DFT results

1. W2CrMoO12 (tungsten chromium molybdenum oxide) [Imm2]: vdW-DF-cx (remark: doubtful: the cell and its end members may not have kept one structure) mixing enthalpy with respect to Imma WMoO6 and Imma WCrO6 5.437 meV atom⁻¹